Simulation summary

Formula	Space group	Case	Method	Remark	Formation energy [eV]
Hg4SeTe3	Pmn21	neutral H interstitial, supercell size: 32 atoms, reference: pure elements	LDA	doubtful: it includes the strain energy of another functional's geometry	0.89
Hf3ZrRh2	P4/mmm	neutral Rh vacancy, 24-atom cell, from the pure elements	r2SCAN	-	2.69
LiRuF6	P312	neutral Xe interstitial, 24-atom cell, from the pure elements	r2SCAN	-	5.39
SnSi3Ge4	Pm	neutral Sn vacancy (site 2 of 2), supercell size: 32 atoms, reference: pure elements	HSE06	doubtful: it includes the strain energy of another functional's geometry	2.40
ZnVAlO4	Imma	neutral vanadium-on-Zn antisite defect, supercell size: 28 atoms, reference: pure elements	SOGGA	doubtful: it includes the strain energy of another functional's geometry	0.86
Hf3Co	Cmcm	neutral Hf vacancy (15-fold site), Co-rich limit, 24-atom supercell	r2SCAN	-	2.92
RuPt2NiAl4	I4/mmm	neutral Ni-on-Ru antisite defect, supercell size: 32 atoms, reference: pure elements	SOGGA	doubtful: it includes the strain energy of another functional's geometry	0.54
In4Al3PAs6	R3m	neutral As vacancy (site 4 of 6), supercell size: 42 atoms, reference: pure elements	HSE06	doubtful: it includes the strain energy of another functional's geometry	2.78